PbCdS2 (P3m1, trigonal) | DFT (PBEsol) | directional harmonic mean hole mass ⟨1/mh*⟩⁻¹ 0.765 mₑ
CsGaSeTe (Pmm2) | DFT (PBEsol) | DOS near EF (about ±0.2 eV) 0.175 states/eV per atom | avg. Fermi velocity vF 3.376 10⁵ m/s
ordered Hf0.5Zr0.5W0.5Mo1.5 (R3m, rhombohedral), -1.5% biaxial strain in the (0001) plane | DFT (PBEsol) | unit cell dimension a 5.228 angstrom | c-axis lattice parameter 13.30 angstrom | mass per unit volume 11.73 g/cc | average nearest-neighbor distance 2.777 angstrom | min. Hf–1NN distance 3.069 angstrom | maximum distance from Hf to its first-shell neighbors 3.319 angstrom
FeOsBi2I2 (P2/m), -1.5% biaxial strain in the (100) plane | DFT (PBEsol) | DOS near EF (about ±0.2 eV) 0.678 states/eV per atom | spin polarization P close to the Fermi level -18.77 % | largest single-site spin moment (m_max) 0.418 Bohr magnetons | elastic strain energy 4.743 meV/atom | direction-averaged in-plane stress σip (positive for tension) -2.067 GPa
ZrTi2VC4 (Pmmm), -3.6% biaxial strain in the (001) plane | vdW-DF-cx | volume per atom 9.9 Å^3/atom
Pb2Si3C3Sn2 (R3m, rhombohedral) | DFT (r2SCAN) | DOS near EF (about ±0.2 eV) 0.206 states/eV per atom
Cs3La3Si2I4 (Cc) | PBE+D3(BJ) (remark: doubtful: it includes the strain energy of another functional's geometry) | enthalpy of formation -0.99 eV/atom
GeTiO4 (P-42_1m, tetragonal), on the lattice of HfTiO4 | DFT (PBE) | average nearest-neighbor distance 1.982 angstrom | Ge-site bond length averaged over the 6 nearest neighbours 2.016 angstrom
Ba8Sb2AsP (Amm2) | DFT (PBE) | volume per atom 41.4 Å^3/atom
ZrSiC2 (P6_3mc, hexagonal), +2.4% biaxial strain in the (0001) plane, other dimensions held | DFT (PBE) | directional harmonic mean hole mass ⟨1/mh*⟩⁻¹ 0.839 mₑ
8H-ZnS (P63mc), -1.5% biaxial strain in the (10-10) plane, other dimensions held | RPBE+D3 | directional harmonic mean hole mass ⟨1/mh*⟩⁻¹ 0.426 mₑ [experiment: unstrained ZnS (phase not stated): hole mass 0.59 m_e]
NaAlI4, sheet | PBE0@PBE | computed smallest direct gap 3.571 eV
CuCrTiS4 (Imma), +1% biaxial strain in the (100) plane | MACE-MPA-0 (machine-learned potential) | elastic strain energy 1.827 meV/atom | direction-averaged in-plane stress σip (positive for tension) 1.642 GPa
Y2Sc2GaN5 (R3m) | DFT (PBE) | volume per atom 12.4 Å^3/atom
ordered AlSe0.5S0.5, sheet | DFT (PBEsol) | EA 4.07 eV
4H-SiC (P6_3mc, hexagonal), started as P63mc (form 1) | DFT (PBEsol) | total energy with respect to the R3m structure -0.28 meV/atom